Simulation summary

Crystal  Space group  System  Theory  E_f [eV]
Ti3Co3GeSi2  P31m  neutral Ge on the Si site (Ge_Si), pure-element reservoirs, 27-atom supercell  MACE-MPA-0 (machine-learned potential)  0.55